We ran r2SCAN+rVV10 on rev-vdW-DF2 geometries on an ordered monolayer of the carboxylic acid C9H18O2 (R-COOH → RCOO* + ½ H2, R = octyl) on clean Co(0001) (5.44 molecules/nm², 2 per cell) (remark: this kind of calculation missed its lab check; such changes were mostly too negative) and found that its WF shift vs. uncoated substrate is -1.63 eV.

We ran r2SCAN on HSE06 geometries on the (O_C + O_C) complex in 4H-silicon carbide (4H polytype, charge -1, spin 1/2, on the hexagonal site of C and the hexagonal site of C, about C1 symmetry, nucleus: C with 4 Si at 1.87 to 1.94 Å, 1.94 Å from the atom with the most spin) and found that its atomic spin population (Voronoi partitioning) is 0.054 electrons.

When a dangling bond on a Si atom back-bonded to two Si atoms and one O atom near the HfO2/SiO2/Si(001) interface (model 2) (0.5 Å into the Si from interface 4, the lower (001) face of Si against SiO2, total charge 0, reaction: Si• + H2 → Si-H + H) is calculated with LC-ωPBE + transition-state theory with a kT/h prefactor (remark: one path at one site in one model; the released atom ends up bonded, not free; the same calculation in HSE06 missed its lab check), the order of magnitude, log10(k/s⁻¹), of the forward rate with zero-point vibrational energy correction at 125 °C is -1.0, the order of magnitude, log10(k/s⁻¹), of the forward rate with zero-point vibrational energy correction at 400 °C is 4.9, the log10 of the backward rate constant in s⁻¹, including ZPE correction, at 125 °C is -3.7 and the log10 of the backward rate constant in s⁻¹, including ZPE correction, at 400 °C is 3.3.

When NiSi (space group Pnma) (0.2 at.% excess Si) is calculated with RPBE + dilute-defect thermodynamics (remark: the same calculation in r2SCAN missed its lab check on diffusion in compounds; a lower path may exist), the E_a,eff for V_Ni-mediated diffusion along [001] at 300 °C (formation + migration) is 2.39 eV, the E_a = E_f + E_m for diffusion along [001] mediated by Ni antisite-vacancy pairs at 300 °C, effective value is 7.66 eV, the E_a = E_f + E_m for diffusion along [001] mediated by Si antisite-vacancy pairs at 300 °C, effective value is 1.99 eV and the effective activation energy for divacancy-mediated diffusion along the c axis at 300 °C (formation + migration) is 3.09 eV.

When a neutral V atom interacting with a neutral Cu atom in vacuum (energetically lowest electronic state obtained) is calculated with scalar-relativistic r2SCAN, the excitation energy from the lowest to the next electron configuration found at 1 Å is 0.74 eV, the excitation energy from the lowest to the next electron configuration found at 1.1 Å is 0.67 eV, the excitation energy from the lowest to the next electron configuration found at 1.2 Å is 0.62 eV, the excitation energy from the lowest to the next electron configuration found at 1.3 Å is 0.55 eV, the excitation energy from the lowest to the next electron configuration found at 1.4 Å is 0.44 eV and the excitation energy from the lowest to the next electron configuration found at 1.5 Å is 0.29 eV.

When an O atom (neighbours Ga at 1.92 Å (which has 4 O), In at 2.15 Å (5 O), In at 2.22 Å (6 O), In at 2.23 Å (6 O); 2.71 Å from the defect) at an O vacancy holding one H (charge +1; as H on metal; the missing O was bonded to 2 In and 2 Ga; nearest metals Ga at 2.0 Å, In at 2.1 Å, Ga at 2.3 Å, In at 2.7 Å and Ga at 3.3 Å) in In-Ga-O in the amorphous phase (In:Ga at. ratio 3:1) is calculated with r²SCAN (remark: not checked against measurements; a learned potential made the glass; without the cell's charged background, about 0.2 eV higher per unit of positive charge; with the core hole its sign may differ), the initial-state contribution to the O 1s binding energy shift from the average over O atoms in the defect-free film is 0.45 eV and the initial-state contribution to the O 1s binding energy shift, referenced to the same atom with no defect present is 0.44 eV.

We ran r2SCAN ΔSCF on r2SCAN+rVV10 geometries on a surface Ti atom (bonded to 5 N, and to O of the adsorbate; level with the adsorbate-free surface's top heavy atom; one of 2 alike) beside reacted HCOOH (split into CHO2 (on Ti) and H (on N)) on pristine TiN(100) (θ = 0.86 nm⁻²) (remark: its lab check passed, but had no case like this; its calibration, in a metal, may not carry over; other products may be lower) and found that its Ti 2p3/2 binding energy (referenced to the Fermi level, calibrated to one measured line) is 454.98 eV.

When the exchange reaction H2O2 + [VO(O2)2(H2O)]⁻ ⇌ H2O + [VO(H2O2)(O2)2]⁻ in aq. solution (ligand, in any protonation state: peroxide) is calculated with r2SCAN-D4/SMD//B3LYP-D4 with 12 explicit outer waters (remark: not checked against measurements, and ωB97M-V/SMD's mean absolute error on binding constants is 1.8 log units), the logarithm of the equilibrium constant (log_10 K) at 25 °C is -2.8.